Simulation summary

Task: estimate the rev-vdW-DF2 result for the reaction Ti(CH3)2Cp2* + H* → Ti(CH3)Cp2* + CH4* on N/Ti-terminated TiN(100).
Answer: stretched Ti-C bond length in the TS geometry (bond breaking) 2.75 Å, C-H separation at the saddle point for the nascent bond 1.54 Å, magnitude of the imaginary frequency at the transition state in the rigid-slab approximation 1168 cm-1, transition-state net Bader charge of the adsorbate -0.15 e and change in forward activation energy on including zero-point energy 0.00 eV